the gas-phase reaction Al(CH3CH(CH2)CH3)2Br → Al(CH3CH(CH2)CH3)2 + Br by rev-vdW-DF2//PBE0-D3(BJ) (remark: not checked against measurements) → reaction enthalpy at 298 K 428.8 kJ/mol